First-principles data

When a (100)-oriented MgZr₂Ga₂ surface (P4/mbm) is calculated with DFT-r2SCAN, the surface formation energy is 1.66 J m⁻².
When the (0001) surface of Ba2RhCu (P63/mmc) is calculated with r2SCAN+rVV10, the surface formation energy is 0.31 J m⁻².
We ran r2SCAN+rVV10 on the (101) surface of Hf2CuGe4 (Cmcm) and found that its surface formation energy is 1.77 J m⁻².
We ran r2SCAN+rVV10 on the (010) surface of Pd2RhTe2 (Ibam) and found that its surface formation energy is 0.71 J m⁻².
We ran DFT-r2SCAN on a (311̄)-oriented CsSb₂F₇ surface (C2/c) and found that its surface formation energy is 0.19 J m⁻².
We ran r2SCAN+rVV10 on a (121)-oriented Hg₂SnSiAs₄ surface (I4̄) and found that its surface formation energy is 0.66 J m⁻².
We ran r2SCAN+rVV10 on a (112̄3)-oriented Mg₄TeSe₃ surface (R3m) and found that its surface formation energy is 0.68 J m⁻².
We ran DFT-r2SCAN on a (021)-oriented HfPdAu₂ surface (Pmmn) and found that its surface formation energy is 1.40 J m⁻².
We ran DFT-r2SCAN on a (116)-oriented PrNi₂Sn₂ surface (I4/mmm) (no spin) and found that its surface formation energy is 1.03 J m⁻².
When a (101)-oriented Bi₂ScS₄Br surface (Pnma) is calculated with r2SCAN+rVV10, the surface formation energy is 0.25 J m⁻².
When a (130)-oriented CsGdCdTe₃ surface (Cmcm) is calculated with r2SCAN+rVV10, the surface formation energy is 0.39 J m⁻².
We ran DFT-PBEsol on a (001)-oriented CaMg₄Zn surface (Pmma) and found that its surface formation energy is 0.74 J m⁻².
We ran DFT-r2SCAN on a (001)-oriented Sr₄Nb₃O₁₀ surface (Pbca) and found that its surface formation energy is 0.79 J m⁻².
When a (001)-oriented NaTaS₅ surface (P2₁/c) is calculated with DFT-r2SCAN, the surface formation energy is 0.15 J m⁻².
When the (0001) surface of CsBeCl3 (R3m) is calculated with r2SCAN+rVV10, the surface formation energy is 0.15 J m⁻².
We ran DFT-r2SCAN on a (301̄)-oriented Cu₂B₂Te₃Se surface (C2) and found that its surface formation energy is 0.36 J m⁻².